Computed values

compound & system & method & remark & result \\
\hline
oxidation of the Ge–Si bond in the SiGe cluster model GeH$_{2}$(SiH$_{3}$)-SiH$_{3}$ by HOCl in aqueous solution & 3 further explicit waters, etchant at 1 mol/L, one-step oxidation & LC-ωPBE-D3(BJ)/SMD//B3LYP-D4 & this method missed its lab check & ΔG of the reactant complex vs. separated reactants (25 °C) 28.9 kJ/mol; Gibbs energy of the transition state relative to the separated reactants (Ge-O forms, Si-O forms, Ge-Si breaks, O-Cl breaks and H transfer, 25 °C) 118.5 kJ/mol; relative Gibbs energy of the post-reaction complex (25 °C, separated reactants as zero) -331.9 kJ/mol \\
Ge–Ge oxidation in GeH(GeH$_{3}$)F–GeH$_{3}$ (Ge cluster model) by CH3CO3H(aq) & 3 further explicit waters, etchant at 1 mol/L, multistep oxidation & PBE0-D3(BJ)/SMD//B3LYP-D4 & this method missed its lab check & ΔG of the reactant complex vs. separated reactants (25 °C) 24.0 kJ/mol; free energy of the adduct intermediate relative to the isolated reactants at 25 °C 57.7 kJ/mol; ΔG(TS2) vs. separated reactants (Ge–O forming, Ge–Ge and O–O breaking, 25 °C) 105.7 kJ/mol; relative Gibbs energy of the post-reaction complex (25 °C, separated reactants as zero) -337.2 kJ/mol \\
the aqueous cleavage of the Si-O bond of SiF2-O in the ring SiF2O(SiH2O)4 (a cluster model of SiO2) by water (helped by H3PO4) & 3 further explicit waters, etchant at 1 mol/L, associative path & r2SCAN-D4/SMD//B3LYP-D4 & this method missed its lab check & ΔG of the reactant complex vs. separated reactants (25 °C) 21.3 kJ/mol; G(TS1) − G(separated reactants) for Si–O bond formation with H transfer at 25 °C 43.8 kJ/mol; Gibbs free energy of the first intermediate (adduct) relative to the separated reactants at 25 °C 37.6 kJ/mol; ΔG(IM2) relative to isolated reactants (adduct, T = 25 °C) 39.9 kJ/mol; ΔG(TS3, Si–O cleavage) vs. separated reactants at 25 °C 51.5 kJ/mol; relative Gibbs energy of the post-reaction complex (25 °C, separated reactants as zero) 14.3 kJ/mol \\
aqueous cleavage of the Sn-O bond of Sn(CH3)(OH)2-OSn(OH)2CH3 (a cluster model of a tin-oxo resist) by oxalic acid & 3 further explicit waters, etchant at 1 mol/L, a path on which the metal first binds the new group & ωB97M-V/SMD//B3LYP-D4 & this method missed its lab check; includes the metal's uptake of water; the metal may hold too few waters; forms with a further bridge, which can be much lower, were left out & ΔG of the reactant complex vs. separated reactants (25 °C) -19.0 kJ/mol; ΔG(INT1) at 25 °C relative to separated reactants (scissile bond intact, incoming non-water ligand coordinated to the metal) -26.9 kJ/mol; G(TS2) − ΣG(isolated reactants) for the Sn–O bond-forming step at 25 °C -8.9 kJ/mol; free energy of intermediate 2, with the bond unbroken and a new non-aqua ligand on the metal centre, relative to the isolated reactants at 25 °C -67.3 kJ/mol; free energy of the third transition state (2 hydrogen transfers) relative to the isolated reactants at 25 °C -44.6 kJ/mol; IM3 free energy (ΔG) measured from the separate reactants at 25 °C with a new group other than water attached to the metal before bond cleavage -70.5 kJ/mol \\
NH$_{3}$-induced splitting of Zr(OH)$_{3}$-OZr(OH)$_{3}$ (ZrO$_{2}$ model cluster) at its Zr–O bond under aqueous conditions & 3 further explicit waters, etchant at 1 mol/L, a path on which the metal first binds the new group & PBE0-D3(BJ)/SMD//B3LYP-D4 & this method missed its lab check; includes the metal's uptake of water; the metal may hold too few waters; forms with a further bridge, which can be much lower, were left out & ΔG of the reactant complex vs. separated reactants (25 °C) -37.9 kJ/mol; free energy of the Zr–N bond-forming transition state TS1 relative to the isolated reactants at 25 °C -19.7 kJ/mol; free energy at 25 °C of the intermediate with the bond unbroken and a new non-aqua ligand on the metal centre, relative to the isolated reactants -65.2 kJ/mol; ΔG(isolated reactants → transition state 2) for cleavage of the Zr–O bond at 25 °C -7.7 kJ/mol; relative Gibbs energy of the post-reaction complex (25 °C, separated reactants as zero) -25.9 kJ/mol \\
Si-H bond cleavage in Si(GeH$_{3}$)$_{2}$(SiH$_{3}$)-H (SiGe cluster model) by aqueous HF & 3 further explicit waters, etchant at 1 mol/L, associative path & r2SCAN-D4/SMD//B3LYP-D4 & this method missed its lab check & ΔG of the reactant complex vs. separated reactants (25 °C) 26.6 kJ/mol; free energy of the adduct intermediate relative to the isolated reactants at 25 °C 80.8 kJ/mol; Gibbs free energy of TS2 (Si–H bond cleavage with H transfer) relative to the separated reactants at 25 °C 77.1 kJ/mol; relative Gibbs energy of the post-reaction complex (25 °C, separated reactants as zero) -18.4 kJ/mol \\
aqueous cleavage of the Si-C bond of Si(OH)3-CH=CH2 (a cluster model of a low-k film, as made or after a plasma) by HF2⁻ & 3 further explicit waters, etchant at 1 mol/L, associative path & DLPNO-CCSD(T)/CBS//B3LYP-D4 plus ωB97M-V/SMD solvation & this method missed its lab check & ΔG of the reactant complex vs. separated reactants (25 °C) 12.1 kJ/mol; free energy of the Si–F bond-forming transition state TS1 relative to the isolated reactants at 25 °C 62.2 kJ/mol; free energy of the adduct intermediate relative to the isolated reactants at 25 °C 33.9 kJ/mol; free energy of the second transition state (Si–C bond breaking and hydrogen transfer) relative to the isolated reactants at 25 °C 123.5 kJ/mol; relative Gibbs energy of the post-reaction complex (25 °C, separated reactants as zero) -92.6 kJ/mol \\
reaction of the HF$_{2}$⁻ anion with Si(CH$_{3}$)$_{3}$–NHSiH$_{3}$ (model compound for SiCN) that cleaves the Si–N linkage in water & 3 further explicit waters, etchant at 1 mol/L, associative path & ωB97M-V/SMD//B3LYP-D4 & this method missed its lab check & ΔG of the reactant complex vs. separated reactants (25 °C) 26.3 kJ/mol; free energy of the Si–F bond-forming transition state TS1 relative to the isolated reactants at 25 °C 76.6 kJ/mol; free energy of the adduct intermediate relative to the isolated reactants at 25 °C 43.4 kJ/mol; relative Gibbs energy of the post-reaction complex (25 °C, separated reactants as zero) -5.9 kJ/mol \\
aqueous cleavage of the Ge-O bond of GeH(GeH3)2-OH (a cluster model of germanium) by H2O2 (keeping its O-O bond) & 3 further explicit waters, etchant at 1 mol/L, associative path & r2SCAN-D4/SMD//B3LYP-D4 & this method missed its lab check & ΔG of the reactant complex vs. separated reactants (25 °C) 18.0 kJ/mol; Gibbs free energy of the first transition state (Ge-O bond formation and 2 H transfers) relative to the separated reactants at 25 °C 79.3 kJ/mol; free energy of the adduct intermediate relative to the isolated reactants at 25 °C 78.1 kJ/mol; ΔG(TS2, Ge–O cleavage + 2 H transfers) vs. separated reactants at 25 °C 77.8 kJ/mol; relative Gibbs energy of the post-reaction complex (25 °C, separated reactants as zero) 10.6 kJ/mol \\
HF-facilitated hydrolytic rupture of the boron–fluorine bond of [B(OH)$_{3}$-F]⁻ under aqueous conditions & 3 further explicit waters, etchant at 1 mol/L, dissociative path & DLPNO-CCSD(T)/CBS//B3LYP-D4 plus ωB97M-V/SMD solvation & this method missed its lab check & ΔG of the reactant complex vs. separated reactants (25 °C) 9.6 kJ/mol; Gibbs energy of the first transition state relative to the separated reactants (B-F breaks and H transfer, 25 °C) 43.2 kJ/mol; Gibbs energy of the first intermediate relative to the separated reactants (with the bond broken and nothing in its place, 25 °C) 0.4 kJ/mol; Gibbs energy ΔG at 25 °C of transition state 2 (2 hydrogen transfers) referenced to infinitely separated reactants 41.3 kJ/mol; relative Gibbs free energy of intermediate 2 at 25 °C (bond broken and not replaced, separated reactants = 0) -0.9 kJ/mol; Gibbs free energy of TS3 (B-O bond formation) relative to the separated reactants at 25 °C 36.3 kJ/mol \\
H$_{3}$PO$_{4}$-assisted Si-Ge hydrolysis step in aqueous etching of SiGe (modeled by the SiH$_{2}$(GeH$_{3}$)-GeH$_{3}$ cluster) & 3 further explicit waters, etchant at 1 mol/L, direct path with no adduct & LC-ωPBE-D3(BJ)/SMD//B3LYP-D4 & this method missed its lab check & ΔG of the reactant complex vs. separated reactants (25 °C) 24.0 kJ/mol; Gibbs free energy of the first transition state (Si-O bond formation and Si-Ge bond cleavage) relative to the separated reactants at 25 °C 145.2 kJ/mol; Gibbs energy ΔG at 25 °C of transition state 2 (3 hydrogen transfers) referenced to infinitely separated reactants 140.0 kJ/mol; relative Gibbs energy of the post-reaction complex (25 °C, separated reactants as zero) -17.3 kJ/mol \\
aqueous cleavage of the Si-N bond of Si(NHSiH3)3-NH2 (a cluster model of silicon nitride) by water (helped by acetic acid) & 3 further explicit waters, etchant at 1 mol/L, associative path & r2SCAN-D4/SMD//B3LYP-D4 & this method missed its lab check & ΔG of the reactant complex vs. separated reactants (25 °C) -8.8 kJ/mol; free energy of the Si–O bond-forming transition state TS1 relative to the isolated reactants at 25 °C 35.4 kJ/mol; Gibbs free energy of the first intermediate (adduct) relative to the separated reactants at 25 °C 12.3 kJ/mol; ΔG(IM2) relative to isolated reactants (adduct, T = 25 °C) 6.4 kJ/mol; relative Gibbs energy of the post-reaction complex (25 °C, separated reactants as zero) -65.3 kJ/mol \\
aqueous cleavage of the Ge-H bond of GeH(GeH3)2-H (a cluster model of germanium) by two HF & 3 further explicit waters, etchant at 1 mol/L, its parts already together, direct path with no adduct & PBE0-D3(BJ)/SMD//B3LYP-D4 & this method missed its lab check & ΔG of the reactant complex vs. separated reactants (25 °C) 28.7 kJ/mol; transition-state Gibbs energy with respect to the separated reactants at 25 °C (Ge-F bond forming, Ge-H bond breaking, 4 hydrogen transfers) 137.7 kJ/mol; relative Gibbs energy of the post-reaction complex (25 °C, separated reactants as zero) 33.7 kJ/mol \\
aqueous GeH(GeH$_{3}$)(OH)–H + F⁻ reaction (Ge–H scission, cluster model of germanium) & 3 further explicit waters, etchant at 1 mol/L, associative path & r2SCAN-D4/SMD//B3LYP-D4 & this method missed its lab check & ΔG of the reactant complex vs. separated reactants (25 °C) 22.6 kJ/mol; free energy of the Ge–F bond-forming transition state TS1 relative to the isolated reactants at 25 °C 104.9 kJ/mol; Gibbs free energy of the first intermediate (adduct) relative to the separated reactants at 25 °C 58.0 kJ/mol; relative Gibbs energy ΔG of INT2 (bond cleaved, incoming group bound to the central atom, 25 °C, separated reactants as zero) 128.7 kJ/mol; relative Gibbs energy of the post-reaction complex (25 °C, separated reactants as zero) 21.9 kJ/mol \\
the aqueous cleavage of the Si-N bond of SiH(OH)2-NHSiH3 (a cluster model of silicon nitride) by OH⁻ & 3 further explicit waters, etchant at 1 mol/L, associative path & PBE0-D3(BJ)/SMD//B3LYP-D4 & this method missed its lab check & ΔG of the reactant complex vs. separated reactants (25 °C) -8.6 kJ/mol; Gibbs free energy of the first transition state (Si-O bond formation and 2 H transfers) relative to the separated reactants at 25 °C 42.0 kJ/mol; Gibbs free energy of the first intermediate (adduct) relative to the separated reactants at 25 °C 19.0 kJ/mol; relative Gibbs energy of TS2 (hydrogen transfer, 25 °C, separated reactants as zero) 40.7 kJ/mol; ΔG(IM2) relative to isolated reactants (adduct, T = 25 °C) 36.1 kJ/mol; relative Gibbs energy of the post-reaction complex (25 °C, separated reactants as zero) -40.5 kJ/mol \\
the aqueous cleavage of the Si-O bond of Si(OSi(OH)3)2F-OSi(OH)3 (a cluster model of SiO2) by H3PO4 & 3 further explicit waters, etchant at 1 mol/L, associative path & LC-ωPBE-D3(BJ)/SMD//B3LYP-D4 & this method missed its lab check & ΔG of the reactant complex vs. separated reactants (25 °C) -2.3 kJ/mol; free energy of the Si–O bond-forming transition state TS1 relative to the isolated reactants at 25 °C 43.8 kJ/mol; free energy of the adduct intermediate relative to the isolated reactants at 25 °C 37.9 kJ/mol; G(TS2) − G(separated reactants) for Si–O bond breaking with H transfer at 25 °C 66.2 kJ/mol; relative Gibbs energy of the post-reaction complex (25 °C, separated reactants as zero) 21.5 kJ/mol \\